DFT results

| Compound | Space group | Case | Functional | Remark | Result |
|---|---|---|---|---|---|
| Nb₂S₄Se₂W | P3m1 | - | r2SCAN+D3(BJ) | - | density of states within about 0.2 eV of the Fermi level 0.654 states/eV per atom |
| Cu₂InSn | Pmc2₁ | - | DFT-PBEsol | doubtful | density of states within about 0.2 eV of the Fermi level 0.348 states/eV per atom |
| BaBi₂Pb | Cmcm | using the BaSnBi₂ cell parameters | DFT-HSE06 | doubtful | density of states within about 0.2 eV of the Fermi level 0.330 states/eV per atom |
| dicobalt carbide | Pnnm | uniaxial [001] strain of +1.6% | DFT (LDA) | - | density of states within about 0.2 eV of the Fermi level 0.943 states/eV per atom |
| Pd₅Ti₃ | P4/mmm | uniaxial [100] strain of +2.4% | DFT-HSE06 | - | density of states within about 0.2 eV of the Fermi level 0.468 states/eV per atom; energy relative to the unstrained cell 1.189 meV/atom; uniaxial stress, positive in tension 1.052 GPa |
| CrIrTe | Cmcm | under 6 GPa pressure | r2SCAN+D3(BJ) | - | density of states within about 0.2 eV of the Fermi level 0.376 states/eV per atom |
| Co8Ag | I4/mmm | - | PBEsol+SOC | - | density of states within about 0.2 eV of the Fermi level 1.198 states/eV per atom; largest spin moment on one atom 1.718 μB; largest orbital moment on one atom, in size 0.090 μB |
| Mo₅Ti₃ | P4/mmm | biaxial ε∥ = +2.4%, (110) plane | DFT-PBEsol | - | density of states within about 0.2 eV of the Fermi level 1.043 states/eV per atom; mean in-plane stress, positive in tension 5.584 GPa |
| AlCa₄CdPt₄ | Pmmm | - | MS-B86bl | doubtful | density of states within about 0.2 eV of the Fermi level 0.354 states/eV per atom |
| AgBiCu | I4/mmm | +2.4% [100] uniaxial strain, lateral dimensions fixed | DFT-PBEsol | - | density of states within about 0.2 eV of the Fermi level 0.444 states/eV per atom; energy relative to the unstrained cell 3.536 meV/atom; uniaxial stress, positive in tension 2.591 GPa |
| CGeLaMn₂Si | P4mm | - | DFT-PBEsol | - | density of states within about 0.2 eV of the Fermi level 0.712 states/eV per atom; spin polarisation near the Fermi level -11.84 %; shear modulus (Hill average) 115.9 GPa; Young's modulus (Hill average) 283.2 GPa; elastic constant C11 357.7 GPa; elastic constant C12 117.8 GPa |
| LaNiO₃ | Imma | - | DFT-PBEsol | - | density of states within about 0.2 eV of the Fermi level 0.370 states/eV per atom |
| LaAu2Li2 | I4/mmm | +0.8% biaxial strain in the (001) plane | DFT-r2SCAN | - | density of states within about 0.2 eV of the Fermi level 0.453 states/eV per atom; energy relative to the unstrained cell 0.729 meV/atom; mean in-plane stress, positive in tension 0.738 GPa |
| CuIrMoW | Pmm2 | under 20 GPa pressure | DFT-r2SCAN | - | density of states within about 0.2 eV of the Fermi level 0.598 states/eV per atom; mean Fermi velocity 4.534 10⁵ m/s |
| Al₅TaTi₄ | P4/mmm | biaxial ε∥ = -0.8%, (001) plane | SCAN+rVV10 | - | density of states within about 0.2 eV of the Fermi level 0.695 states/eV per atom |
| CoIr₂Y₂ | Immm | under 15 GPa pressure | PBEsol+SOC | - | density of states within about 0.2 eV of the Fermi level 0.951 states/eV per atom; largest spin moment on one atom 0.848 μB; largest orbital moment on one atom, in size 0.097 μB |
| CoNiSn | P6̄2m | - | TASK | - | density of states within about 0.2 eV of the Fermi level 0.915 states/eV per atom |
| AgCd₄Cu | C2/m | using the AgCuZn₄ cell parameters | r2SCAN+SOC | - | density of states within about 0.2 eV of the Fermi level 0.183 states/eV per atom |
| Ag₂Mn₃Rh | Pm | - | DFT-HSE06 | - | density of states within about 0.2 eV of the Fermi level 0.391 states/eV per atom; spin polarisation near the Fermi level -13.63 %; largest spin moment on one atom 4.579 μB |
| PbS2 | P4/nmm | - | AM05 | - | density of states within about 0.2 eV of the Fermi level 0.610 states/eV per atom |
| Pb₃Si₃Sn₂ | Amm2 | - | AM05 | doubtful: the k-mesh, or the interpolation on it, may be too coarse | density of states within about 0.2 eV of the Fermi level 0.136 states/eV per atom |
| Au₂Pd₃Ti | Cmmm | - | BEEF-vdW | - | density of states within about 0.2 eV of the Fermi level 0.487 states/eV per atom |
| AlFe₆Ge | P6̄m2 | FM state | HISS | - | density of states within about 0.2 eV of the Fermi level 0.268 states/eV per atom; spin polarisation near the Fermi level -19.36 %; largest spin moment on one atom 2.975 μB |
| CoFeMn₂ | Amm2 | - | DFT-r2SCAN | - | density of states within about 0.2 eV of the Fermi level 1.261 states/eV per atom |
| AgZn₅ | Cmmm | biaxial ε∥ = +2.4%, (001) plane | vdW-DF-cx | - | density of states within about 0.2 eV of the Fermi level 0.277 states/eV per atom |
| GeNi₅S₂ | I4/mmm | - | rev-vdW-DF2 | - | density of states within about 0.2 eV of the Fermi level 0.625 states/eV per atom |
| 1T-palladium diselenide | P3̄m1 | - | DFT-PBEsol | - | density of states within about 0.2 eV of the Fermi level 0.410 states/eV per atom; mean Fermi velocity 5.704 10⁵ m/s |
| BiCu₂In | P4mm | using the Ni₂InBi cell parameters | DFT (LDA) | - | density of states within about 0.2 eV of the Fermi level 0.312 states/eV per atom; mean Fermi velocity 10.18 10⁵ m/s |
| MnRbSe₂ | I4̄m2 | - | DFT-PBEsol | - | density of states within about 0.2 eV of the Fermi level 0.458 states/eV per atom; mean Fermi velocity 3.272 10⁵ m/s; spin polarisation near the Fermi level 99.98 %; largest spin moment on one atom 3.675 μB; magnetocrystalline anisotropy (positive for an easy axis) -0.004 meV/atom; magnetocrystalline anisotropy per volume (positive for an easy axis) -0.025 MJ/m³ |
| Cr₃Ge₂Ta₃ | R32 | - | r2SCAN-L | - | density of states within about 0.2 eV of the Fermi level 0.514 states/eV per atom |
| Ti₄W₅ | I4/mmm | uniaxial [100] strain of +3.6% | DFT-r2SCAN | - | density of states within about 0.2 eV of the Fermi level 1.141 states/eV per atom; energy relative to the unstrained cell 11.42 meV/atom; uniaxial stress, positive in tension 6.443 GPa |
| Ni₃V₂ | Cmcm | - | PBEsol+SOC | - | density of states within about 0.2 eV of the Fermi level 1.083 states/eV per atom; largest spin moment on one atom 0.505 μB; largest orbital moment on one atom, in size 0.011 μB |